Simulation summary

Calculations on a freestanding sheet of boron nitride (space group P-6m2, No. 187) (layer count 4) with PBEsol (remark: doubtful) yield an EA of 1.69 eV. Experimentally, BN (cubic, F-43m) has an electron affinity of -0.3 eV.
Calculations on ZrTiSi2(100) surface (space group P2_1/m, No. 11) (5.1 Å thin film) with r²SCAN yield a DOS near E_F (about ±0.2 eV) of 0.607 states/eV per atom.
Calculations on the point defect O_N in trigermanium tetranitride (space group I-43d, No. 220) (1-in-16 replacement) with PBEsol (remark: doubtful) yield a substitution energy E_sub of -0.62 eV.
Calculations on Al substituting for Si (site 2 of 3) in a sheet of Si3H (1 in 24) with MACE-MPA-0 (machine-learned potential) yield a substitution energy E_sub of 0.57 eV.
Calculations on the neutral point defect Va_Sb (next to 6 Te) in a sheet of Sb2SeTe2 (35-atom supercell) with LDA yield a calculated largest energy gap near the Fermi level of 0.850 eV and a calculated ε(lowest unoccupied) − ε(highest occupied) of 0.000 eV.
Calculations on SrMgO2 (space group Pnma, No. 62) with rigid-ion Morse (force field) yield a mean atomic volume of 13.4 Å^3/atom.
With optB88-vdW, we obtain for a freestanding sheet of titanium trisulphide (space group P2_1/m, No. 11) (1 ML) a cleaving energy of 0.43 J m⁻².
With SevenNet-0 (machine-learned potential), we obtain for scheelite hafnium germanate(001) surface (10.4 Å thin film) a surface formation energy of 0.92 J m⁻².